Simulation summary

* BaSrF4 (R-3m): PBE elastic constant C33 95.14 GPa, elastic constant C44 28.94 GPa, Poisson's ratio (Hill average) 0.307, longitudinal speed of sound in a polycrystal 4.589 km/s, transverse speed of sound in a polycrystal 2.422 km/s, elastic Debye temperature 303.6 K
* diamond cubic Si (Fd-3m), (001) surface, 6.8 Å film, hydrogen-capped: PBEsol ionization energy 5.24 eV
* iridium molybdenum oxide (IrMoO5) (#38): PET-OMAD-S (machine-learned potential) (remark: without LO-TO splitting) top optical phonon 893 cm-1
* Al4TeSeS2 (P3m1), Sn substituting for Al (site 3 of 4), 1 in 16: PBE+D3(BJ) (remark: doubtful) substitution energy 0.96 eV
* NaAlI4 (Pnma), Mg substituting for Na, 1 in 4: PBEsol net spin moment of the cell 1 μB, largest spin moment on one atom 0.179 μB
* SbScSe2Te (#160), two-dimensional crystal, 1 layer: PBE+D3(BJ) mean distance to the nearest neighbour 2.805 Å, height between the outermost atoms 6.774 Å, lattice constant a 3.990 Å
* Hg2Mg2SeTe3 (#25), Sb_Te (site 2 of 2), 16.7% Sb: PBE (remark: doubtful: the moment doesn't fit the electron count, so bands are partly filled on this k-mesh) net spin moment of the cell 0.698 μB, largest spin moment on one atom 0.125 μB
* WMoSe2Te2 (P-6m2), neutral W vacancy, 24-atom cell, from the pure elements: PBE (remark: doubtful: it includes the strain energy of another functional's geometry) defect formation energy 4.30 eV